Calculated properties

Formula  Space group  System  Method  Remark  Result
amorphous 2:1:3 indium-gallium-zinc oxide  -  O atom (of a hydroxyl; neighbours Zn at 2.03 Å (which has 4 O), In at 2.16 Å (5 O), In at 2.41 Å (6 O); H at 1.019 Å; 1.02 Å from the defect) at interstitial H (charge +1; as a hydroxyl; nearest metals Zn at 2.4 Å, Zn at 2.4 Å, In at 2.7 Å, In at 2.8 Å and In at 2.8 Å), convolved with a 1 eV broadening function, energies calibrated on the observed peak of ZnO  r²SCAN with half a core hole  such values missed their lab check; a learned potential made the glass  O K-edge XANES onset energy at σ = 0.25 Mb 532.51 eV; O K-edge XAS intensity-weighted average energy (IWAE, 528–548 eV) 540.07 eV; photon energy of the 1st of 2 absorption maxima at the oxygen K edge 535.0 eV; energy of the 2nd of 2 peaks in the O K-edge XANES 541.6 eV
Mo2C (dimolybdenum carbide)  Pbcn  F diffusing interstitially  DFT-r2SCAN  not checked against measurements  migration barrier for 3D diffusion without ZPE correction 1.94 eV; migration energy for three-dimensional diffusion including zero-point energy 1.95 eV
amorphous ternary oxide containing gallium and zinc in a mole ratio of 1 to 1  -  H atom (neighbours Zn at 1.69 Å (which has 4 O), Zn at 1.71 Å (3 O); nearest O at 2.50 and 2.57 Å) at interstitial H (charge -1; as H on metal; nearest metals Zn at 1.7 Å, Zn at 1.7 Å, Zn at 2.8 Å, Zn at 3.1 Å and Ga at 3.2 Å)  DFT-r2SCAN  such values missed their lab check, which had only other elements; a learned potential made the glass; usually not the lowest form at this charge  ²H C_Q 0.042 MHz; electric field gradient asymmetry parameter 0.84
an O vacancy with added 2 H near the interface of amorphous HfO2 on amorphous SiO2  -  0.8 Å into the amorphous SiO2 from interface 1  TASK  one site in one model; the same calculation in HSE06 missed its lab check  thermodynamic charge-state transition energy (+2/0) measured from the valence band top of amorphous HfO2 2.32 eV